Zr4YN5 (#166), (10-17) facet by DFT (r2SCAN) => vacuum work function 2.33 eV
NiAs-type palladium antimonide, (20-21) facet by DFT (r2SCAN) => vacuum work function 4.63 eV
AlTiAu2 (#225), (311) facet by r2SCAN+rVV10 => vacuum work function 4.32 eV
Eu3InO (Pm-3m), (211) surface by DFT (r2SCAN) => vacuum work function 2.56 eV
AlTh2 (#140), (101) facet by r2SCAN+rVV10 => vacuum work function 3.23 eV
Fe7Co2 (P-3m1), (12-33) surface by DFT (r2SCAN) => vacuum work function 4.18 eV
Zr8O2N3 (#12), (221) facet by DFT (r2SCAN) => vacuum work function 3.63 eV
Ta2SiC (#194), (10-12) facet by DFT (r2SCAN) => vacuum work function 4.03 eV
Ir3Fe (#221), (111) facet by DFT (r2SCAN) => vacuum work function 5.22 eV
face-centered cubic hafnium, (100) facet by DFT (r2SCAN) => vacuum work function 4.09 eV; vs experiment: Hf (P63/mmc): work function = 3.53 eV (thermionic)
HfSc2N2 (#166), (0001) facet by DFT (r2SCAN) => vacuum work function 3.83 eV
Pt5Co4 (#139), (411) facet by DFT (r2SCAN) => vacuum work function 4.98 eV